Crystal & Case & Method & Remark & Result \\
\hline
amorphous Al$_2$O$_3$ surface at a coverage of 7.2 OH per nm² & surface Al atom (bonded to 5 O, and to P of the adsorbate; 2.0 Å below the adsorbate-free surface's top heavy atom) beside intact adsorbed PH3, adsorption density 0.90 nm⁻² & HSE06 ΔSCF on r2SCAN+rVV10 geometries & its lab check passed, but had no case like this; one small patch, and a learned potential made the glass; the surface is metastable, as it has a lower form & Al 2p3/2 binding energy shift relative to the substrate peak 0.66 eV \\
bare C54-TiSi2(001) & Al atom (bonded to 3 C, and to Si and Ti of the surface) of intact adsorbed AlEt3, coverage 0.64 per nm² & PBEsol ΔSCF on r2SCAN+rVV10 geometries & not checked against measurements; the thin slab distorts; the surface is metastable, as it has a lower form & core-level Al 2p3/2 binding-energy shift (relative to Al bonded to 3 C in gaseous AlEt3, after adding the adsorbate-free surface's work function) -2.68 eV \\
clean AlN(10-10) surface & surface Al atom (bonded to 3 N, and to O of the adsorbate; 0.1 Å below the adsorbate-free surface's top heavy atom) beside intact adsorbed H2O2, adsorption density 1.08 nm⁻² & PBEsol ΔSCF on r2SCAN+rVV10 geometries & its lab check passed, but had no case like this; at best metastable, as a reacted form is lower & Al 2p3/2 binding energy shift relative to the substrate peak 0.54 eV \\
clean NiAl(110) surface & surface Al atom (bonded to 6 Ni and 3 Al, and to Cl of the adsorbate; 0.2 Å above the adsorbate-free surface's top heavy atom) beside reacted GaCl3 (split into Cl2Ga (on Al and Ni) and Cl (on Al and Ni)), adsorption density 1.08 nm⁻² & r2SCAN ΔSCF on r2SCAN+rVV10 geometries & its lab check passed, but had no case like this; other products may be lower & Al 2p3/2 binding energy shift relative to the substrate peak 0.51 eV; Al 2p3/2 CLS in the initial-state approximation, relative to the substrate peak 0.62 eV; relaxation contribution to the Al 2p3/2 chemical shift with respect to the substrate peak -0.11 eV \\